Computed values

Q: What does r²SCAN give for LaIr$_2$GeP [P4/nmm]?
A: The La 5d projected DOS at the Fermi level (states/eV per La atom) is 0.56, the La 4f projected DOS at the Fermi level (states/eV per La atom) is 0.085, the Ir 5d projected DOS at the Fermi level (states/eV per Ir atom) is 0.36, the Ge 4s projected DOS at the Fermi level (states/eV per Ge atom) is 0.066, the Ge 4p projected DOS at the Fermi level (states/eV per Ge atom) is 0.23 and the P 3p projected DOS at the Fermi level (states/eV per P atom) is 0.26.

Q: What does r²SCAN give for LiOsO$_4$ [P2/c]?
A: The Os 5d projected DOS at the Fermi level (states/eV per Os atom) is 0.91 and the O 2p projected DOS at the Fermi level (states/eV per O atom) is 0.22.

Q: What does r²SCAN give for Sr$_2$Au$_3$ [R$\bar{3}$m]?
A: The Sr 4d projected DOS at the Fermi level (states/eV per Sr atom) is 0.56 and the Au 5d projected DOS at the Fermi level (states/eV per Au atom) is 0.050.

Q: What does r²SCAN give for Sc$_3$PdN [Pm$\bar{3}$m]?
A: The Sc 3d projected DOS at the Fermi level (states/eV per Sc atom) is 0.89, the Pd 4d projected DOS at the Fermi level (states/eV per Pd atom) is 0.26 and the N 2p projected DOS at the Fermi level (states/eV per N atom) is 0.032.